Simulation summary

8-formula-unit perovskite BaTiO3 supercell with 2 K for Ba and 2 Nb for Ti, one quasi-random cell, stress-free, space group Cm by r2SCAN+rVV10 (remark: not checked against measurements) => mean Nb–X distance (X = bonded atom) 1.989 Å, min. Nb bond length 1.946 Å, Nb effective coordination number 5.8, maximum displacement of niobium atoms from their ideal sites 0.10 Å, maximum displacement of oxygen atoms from their ideal sites 0.06 Å
Ca-Nb co-doped m-ZrO2 (P21/c), 3.12 cat% Ca and 6.25 cat% Nb, stress-free, one quasi-random Zr29Nb2CaO64 cell by r2SCAN+rVV10 => average length of bonds to Nb 2.048 Å